First-principles data

reaction Co(CO)3(NO)(g) + 2/3 Si3H8(g) → CoSi2(s) + 3 CO(g) + 8/3 H2(g) + NO(g) by rev-vdW-DF2 (remark: this method missed its lab check, putting depositions too far uphill) -> ZPE-uncorrected reaction energy (electronic energies only) 1.96 eV, Gibbs free energy change at 200 °C for gaseous reactants and products each at 1 bar -1.18 eV, Gibbs free energy change at 300 °C for gaseous reactants and products each at 1 bar -1.77 eV, Gibbs free energy change at 400 °C for gaseous reactants and products each at 1 bar -2.36 eV
Mo(PF₃)₆(g) + 9 N₂H₄(g) → Mo(s) + 9 N₂(g) + 6 PH₃(g) + 18 HF(g) by rev-vdW-DF2 (remark: this method missed its lab check, putting depositions too far uphill) -> ZPE-uncorrected reaction energy (electronic energies only) 9.56 eV, Gibbs free energy change at 200 °C for gaseous reactants and products each at 1 bar -9.83 eV, Gibbs free energy change at 300 °C for gaseous reactants and products each at 1 bar -13.20 eV, Gibbs free energy change at 400 °C for gaseous reactants and products each at 1 bar -16.59 eV
reaction Ni(iPr-amd)2(g) + 2 SiH4(g) → NiSi2(s) + 2 CH3CH(CH3)NCCH2(g) + 2 CH3CN(g) + C2H2(g) + 8 H2(g), iPr-amd: N,N'-diisopropylacetamidinate by r2SCAN+rVV10//rev-vdW-DF2 (remark: this method missed its lab check, putting depositions too far uphill) -> ZPE-uncorrected reaction energy (electronic energies only) 8.09 eV, Gibbs free energy change at 200 °C for gaseous reactants and products each at 1 bar -0.20 eV, Gibbs free energy change at 300 °C for gaseous reactants and products each at 1 bar -1.63 eV, Gibbs free energy change at 400 °C for gaseous reactants and products each at 1 bar -3.08 eV
reaction Ru(Me-amd)2(CO)2(g) + 7/2 CH3OH(g) → Ru(s) + 11/2 CO(g) + 2 N2(g) + 8 CH4(g), Me-amd: N,N'-dimethylacetamidinate by r2SCAN+rVV10//rev-vdW-DF2 (remark: this method missed its lab check, putting depositions too far uphill) -> ZPE-uncorrected reaction energy (electronic energies only) 1.47 eV, Gibbs free energy change at 200 °C for gaseous reactants and products each at 1 bar -6.74 eV, Gibbs free energy change at 300 °C for gaseous reactants and products each at 1 bar -8.23 eV, Gibbs free energy change at 400 °C for gaseous reactants and products each at 1 bar -9.70 eV
reaction 3 [AlCl3]2(g) + 1/2 [ScI3]2(g) + 6 H2(g) → Al3Sc(s) + 3 AlCl2I(g) + 12 HCl(g) by r2SCAN+rVV10//rev-vdW-DF2 (remark: this method missed its lab check, putting depositions too far uphill) -> ZPE-uncorrected reaction energy (electronic energies only) 17.32 eV, Gibbs free energy change at 200 °C for gaseous reactants and products each at 1 bar 13.09 eV, Gibbs free energy change at 300 °C for gaseous reactants and products each at 1 bar 12.25 eV, Gibbs free energy change at 400 °C for gaseous reactants and products each at 1 bar 11.41 eV
reaction Ti(CH3)2Cp2(g) + 3 Al(CH3)3(g) + 13/2 H2(g) → Al3Ti(s) + 2 CpH(g) + 11 CH4(g) by rev-vdW-DF2 (remark: this method missed its lab check, putting depositions too far uphill) -> ZPE-uncorrected reaction energy (electronic energies only) -7.09 eV, Gibbs free energy change at 200 °C for gaseous reactants and products each at 1 bar -6.95 eV, Gibbs free energy change at 300 °C for gaseous reactants and products each at 1 bar -7.12 eV, Gibbs free energy change at 400 °C for gaseous reactants and products each at 1 bar -7.25 eV
reaction Ir(CH2CHCHCH2)Cp(g) + 9 (CH3)2NNH2(g) → Ir(s) + 9 CH3NCH2(g) + 9 HCN(g) + 29/2 H2(g) by optB88-vdW//rev-vdW-DF2 (remark: this method missed its lab check, putting depositions too far uphill) -> ZPE-uncorrected reaction energy (electronic energies only) 13.51 eV, Gibbs free energy change at 200 °C for gaseous reactants and products each at 1 bar -6.39 eV, Gibbs free energy change at 300 °C for gaseous reactants and products each at 1 bar -9.66 eV, Gibbs free energy change at 400 °C for gaseous reactants and products each at 1 bar -12.98 eV
the reaction 7 CoSi2(s) + Co(CO)4(g) → 8 CoSi(s) + 2 SiO2(s) + 4 SiC(s) by rev-vdW-DF2 (remark: this method missed its lab check, putting depositions too far uphill) -> ZPE-uncorrected reaction energy (electronic energies only) -14.39 eV, Gibbs free energy change at 200 °C for gaseous reactants and products each at 1 bar -12.35 eV, Gibbs free energy change at 300 °C for gaseous reactants and products each at 1 bar -11.95 eV, Gibbs free energy change at 400 °C for gaseous reactants and products each at 1 bar -11.54 eV